Simulation summary

Crystal; System; Functional; Remark; Result
short-circuited capacitor of (100)-oriented tetragonal ZrO2 (space group P42/nmc) with (110)-oriented rhodium electrodes; 8-cation-layer film on the polar-phase lattice, indexed pseudocubically, 4-fold axis in the plane parallel to the polar phase's long axis, fcc Rh coherently strained to the film, sharp interfaces, monodomain; PBEsol with a finer k-mesh on r2SCAN+rVV10 geometries; the same calculation in HSE06 missed its lab check; "conduction band offset from the electrode Fermi level, mean of both interfaces 1.50 eV; hole Schottky barrier φ_p (top and bottom interface average) 2.53 eV"
Pca2_1 Hf0.5Zr0.5O2(111) ferroelectric capacitor with Ir(111) electrodes under short-circuit boundary conditions; 6 cation planes thick, ordered alloy, fcc Ir strained to fit the film, abrupt single-domain model, polarization counted from cubic fluorite, with 1/2 N added for each outermost cation at its top interface, polarized toward the top interface; PBEsol with a finer k-mesh on r2SCAN+rVV10 geometries; the same calculation in HSE06 missed its lab check; "electron barrier Φ_e at the interface with negative bound polarization charge 1.85 eV; conduction-band offset from the electrode Fermi level (P toward the interface) 1.99 eV; p-type Schottky barrier with polarisation pointing away from the interface 2.17 eV; hole injection barrier at the electrode to which the polarization points 2.04 eV"
a shorted capacitor of wurtzite Al0.67Sc0.33N (0001) on Pt(111) and under W-ended WN(0001); 8 cation planes thick, ordered alloy with zigzag chains of the rarer cation, fcc Pt and NiAs-type WN strained to fit the film, abrupt single-domain model, polarized away from the top interface; r2SCAN+rVV10; the same calculation in HSE06 missed its lab check; "electron barrier Φ_e at the interface with negative bound polarization charge 0.75 eV; conduction-band offset from the electrode Fermi level (P toward the interface) 2.24 eV; p-type Schottky barrier with polarisation pointing away from the interface 2.66 eV; hole injection barrier at the electrode to which the polarization points 1.17 eV"
a shorted capacitor of polar (Pca21) ZrO2 (001) between Ti(0001) electrodes; 8 cation planes thick, hcp Ti strained to fit the film, abrupt single-domain model, polarization counted from cubic fluorite; PBEsol on r2SCAN+rVV10 geometries; "the same calculation in HSE06 missed its lab check; the film became distorted at an interface"; "electron barrier Φ_e at the interface with negative bound polarization charge 0.66 eV; conduction-band offset from the electrode Fermi level (P toward the interface) 0.36 eV"
a shorted capacitor of wurtzite Al0.67Sc0.33N (0001) between Mo(110) electrodes; 8 cation planes thick, ordered alloy with zigzag chains of the rarer cation, bcc Mo strained to fit the film, abrupt single-domain model, with Ta in place of the metal of the electrode's first plane at its top interface, polarized away from the top interface; PBEsol on r2SCAN+rVV10 geometries; the same calculation in HSE06 missed its lab check; "electron barrier Φ_e at the interface with negative bound polarization charge 0.56 eV; conduction-band offset from the electrode Fermi level (P toward the interface) 1.21 eV; p-type Schottky barrier with polarisation pointing away from the interface 2.32 eV; hole injection barrier at the electrode to which the polarization points 1.67 eV"
a shorted capacitor of wurtzite Ga0.67Sc0.33N (0001) between CoAl(110) electrodes; 8 cation planes thick, ordered alloy with zigzag chains of the rarer cation, CsCl-type CoAl strained to fit the film, abrupt single-domain model; HSE06 band edges on the r2SCAN+rVV10 line-up; "this method missed its lab check; the electrode is strained by up to 6.6%"; "electron barrier Φ_e at the interface with negative bound polarization charge 1.52 eV; conduction-band offset from the electrode Fermi level (P toward the interface) 2.32 eV; p-type Schottky barrier with polarisation pointing away from the interface 2.81 eV; hole injection barrier at the electrode to which the polarization points 2.01 eV"
polar tetragonal (P4mm) PbZr0.5Ti0.5O3(001) slab between the (001) faces of two short-circuited copper electrodes; 16 cation planes thick, ending in (Zr,Ti)O2 below and PbO above, ordered alloy, fcc Cu strained to fit the film, single domain, polarized toward the top interface; RPBE on r2SCAN+rVV10 geometries; the same calculation in HSE06 missed its lab check; "electron barrier Φ_e at the interface with negative bound polarization charge 1.24 eV; conduction-band offset from the electrode Fermi level (P toward the interface) 0.78 eV; p-type Schottky barrier with polarisation pointing away from the interface 1.26 eV; hole injection barrier at the electrode to which the polarization points 1.71 eV"
short-circuited TiN(111)/Al0.67Sc0.33N(0001)/TiN(111) capacitor with a wurtzite film and Ti-terminated electrodes; 8 cation planes thick, ordered alloy with zigzag chains of the rarer cation, rock-salt TiN strained to fit the film, single domain, with Ga in place of all the outermost cations at its top interface, polarized away from the top interface; RPBE on r2SCAN+rVV10 geometries; "the same calculation in HSE06 missed its lab check; the electrode is strained by up to 5.6%; an interface reacted; carriers spilled into the film in r2SCAN+rVV10, so barriers and fields reflect a pinned band edge, not the interface"; "electron barrier Φ_e at the interface with negative bound polarization charge -0.72 eV; conduction-band offset from the electrode Fermi level (P toward the interface) 1.74 eV; p-type Schottky barrier with polarisation pointing away from the interface 3.98 eV; hole injection barrier at the electrode to which the polarization points 1.52 eV"
short-circuited Pd(111)/Pca2_1-HfO2(001)/Pd(111) heterostructure; t_FE = 8 cation layers, Pd (fcc) strained to the FE, abrupt interfaces, single domain, P referenced to Fm-3m fluorite; PBEsol on r2SCAN+rVV10 geometries; "the same calculation in HSE06 missed its lab check; the electrode is strained by up to 5.3%; an electrode reconstructed"; "electron barrier Φ_e at the interface with negative bound polarization charge 2.36 eV; conduction-band offset from the electrode Fermi level (P toward the interface) 3.07 eV; p-type Schottky barrier with polarisation pointing away from the interface 2.05 eV; hole injection barrier at the electrode to which the polarization points 1.35 eV"
wurtzite Al0.75Sc0.25N(0001) film sandwiched between two V(110) electrodes under short-circuit boundary conditions; 8 cation planes, ordered alloy with the minority cation along zigzag chains, strained bcc V electrodes (film lattice), single ferroelectric domain; HSE06 band edges on the r2SCAN+rVV10 line-up; "this method missed its lab check; the electrode is strained by up to 5.3%; an interface reacted"; "electron barrier Φ_e at the interface with negative bound polarization charge 1.47 eV; conduction-band offset from the electrode Fermi level (P toward the interface) 2.08 eV; p-type Schottky barrier with polarisation pointing away from the interface 3.62 eV; hole injection barrier at the electrode to which the polarization points 3.02 eV"
shorted metal-ferroelectric-metal structure of Pca2_1 Hf0.5Zr0.5O2(001) with O-terminated IrO2(100) as top and bottom electrodes; 8 cation planes thick, ordered alloy, rutile IrO2 strained to fit the film, abrupt single-domain model, polarization counted from cubic fluorite, with 1/2 O added and 1/2 H added for each outermost cation at its top interface, polarized toward the top interface; r2SCAN+rVV10; "the same calculation in HSE06 missed its lab check; sensitive to spin"; "electron barrier Φ_e at the interface with negative bound polarization charge 3.62 eV; conduction-band offset from the electrode Fermi level (P toward the interface) 3.75 eV; p-type Schottky barrier with polarisation pointing away from the interface 1.01 eV; hole injection barrier at the electrode to which the polarization points 0.87 eV"
shorted metal-ferroelectric-metal structure of Pca2_1 Hf0.5Zr0.5O2(001) with Ta-terminated TaN(111) as top and bottom electrodes; 8 cation layers thick, ordered alloy, rock-salt TaN strained to match the film, abrupt interfaces, single domain, polarization referenced to cubic fluorite, 1/2 extra N per outermost cation at the top interface, polarization pointing toward that interface; RPBE on r2SCAN+rVV10 geometries; "the same calculation in HSE06 missed its lab check; an electrode reconstructed; the film became distorted at an interface"; "electron barrier Φ_e at the interface with negative bound polarization charge 0.95 eV; conduction-band offset from the electrode Fermi level (P toward the interface) 0.82 eV; p-type Schottky barrier with polarisation pointing away from the interface 3.19 eV; hole injection barrier at the electrode to which the polarization points 3.31 eV"
wurtzite-structured Zn0.67Mg0.33O(0001) thin film with titanium-terminated TiB2(0001) top and bottom electrodes shorted together; 8 cation monolayers (ML), ordered zigzag-chain arrangement of the rarer cation, AlB2-type TiB2 lattice-matched to the film by strain, one domain; HSE06 band edges on the r2SCAN+rVV10 line-up; "this method missed its lab check; the electrode is strained by up to 7.3%; an interface reacted; carriers spilled into the film in r2SCAN+rVV10, so barriers and fields reflect a pinned band edge, not the interface"; "electron barrier Φ_e at the interface with negative bound polarization charge -0.84 eV; conduction-band offset from the electrode Fermi level (P toward the interface) 0.90 eV; p-type Schottky barrier with polarisation pointing away from the interface 4.26 eV; hole injection barrier at the electrode to which the polarization points 2.52 eV"
polar tetragonal (P4mm) BaTiO3(001) slab between the (001) faces of two short-circuited platinum electrodes; 17 cation planes, TiO2-terminated, fcc Pt strained to the film, abrupt single-domain model, Sn in place of all the outermost cations at the top interface, polarized toward the top interface; PBEsol with a finer k-mesh on r2SCAN+rVV10 geometries; the same calculation in HSE06 missed its lab check; "electron barrier Φ_e at the interface with negative bound polarization charge 0.36 eV; conduction-band offset from the electrode Fermi level (P toward the interface) 1.39 eV; p-type Schottky barrier with polarisation pointing away from the interface 1.49 eV; hole injection barrier at the electrode to which the polarization points 0.45 eV"
a shorted capacitor of polar (Pca21) HfO2 (001) between Zr(0001) electrodes; 8 cation planes thick, hcp Zr strained to fit the film, abrupt single-domain model, polarization counted from cubic fluorite; RPBE on r2SCAN+rVV10 geometries; "the same calculation in HSE06 missed its lab check; the electrode is strained by up to 7.1%; an electrode reconstructed"; "electron barrier Φ_e at the interface with negative bound polarization charge 0.99 eV; conduction-band offset from the electrode Fermi level (P toward the interface) 1.24 eV; p-type Schottky barrier with polarisation pointing away from the interface 3.57 eV; hole injection barrier at the electrode to which the polarization points 3.33 eV"
polar tetragonal (P4mm) PbZr0.5Ti0.5O3(001) slab between the (001) faces of two short-circuited chromium electrodes; 17 cation planes thick, ending in (Zr,Ti)O2, ordered alloy, bcc Cr strained to fit the film, abrupt single-domain model; PBEsol with a finer k-mesh on r2SCAN+rVV10 geometries; "the same calculation in HSE06 missed its lab check; carriers spilled into the film in r2SCAN+rVV10, so barriers and fields reflect a pinned band edge, not the interface"; "electron barrier Φ_e at the interface with negative bound polarization charge 0.49 eV; conduction-band offset from the electrode Fermi level (P toward the interface) -0.03 eV; p-type Schottky barrier with polarisation pointing away from the interface 1.92 eV; hole injection barrier at the electrode to which the polarization points 2.44 eV"